- the gas-phase dissociative electron attachment e⁻ + NsBu2 → CH3CHNCH(CH3)CH2CH3 + C2H5⁻, parent molecule: di-sec-butylaminyl radical: B2GP-PLYP-D3(BJ)//ωB97X-D3(BJ) (remark: not checked against measurements) thermochemical threshold at 0 K 1.00 eV
- pristine RuAl(110), S atom (bonded to C, and to Ru and Al of the surface) of intact adsorbed COS, surface coverage 1.00 nm⁻²: PBEsol ΔSCF on r2SCAN+rVV10 geometries (remark: its lab check passed, but had no case like this; at best metastable, as a reacted form is lower) S 2p3/2 binding energy (referenced to the Fermi level, calibrated to one measured line) 161.83 eV